According to ωB97M-V without VV10//ωB97X-D3(BJ), gaseous TeH(NiPr2) (name: (diisopropylamido)hydridotellurium) (remark: not checked against measurements) has an α$_{iso}$ (static, electronic) of 18.2 Å3.
According to ωB97M-V without VV10//ωB97X-D3(BJ), gaseous ZrH(iPr)3 (name: hydridotriisopropylzirconium) (remark: not checked against measurements) has an α$_{iso}$ (static, electronic) of 24.2 Å3.
According to ωB97M-V without VV10//ωB97X-D3(BJ), gaseous Cr(CO)4(PF3) (name: tetracarbonyl(trifluorophosphine)chromium) (remark: not checked against measurements) has an α$_{iso}$ (static, electronic) of 17.9 Å3.
At the ωB97M-V without VV10//ωB97X-D3(BJ) level, gaseous YCl2(NMe2) (name: dichloro(dimethylamido)yttrium) (remark: not checked against measurements) shows an α$_{iso}$ (static, electronic) of 15.1 Å3.
According to ωB97M-V without VV10//ωB97X-D3(BJ), gaseous V(NtBu)Br3 (name: tribromo(tert-butylimido)vanadium) (remark: not checked against measurements) has an α$_{iso}$ (static, electronic) of 24.3 Å3.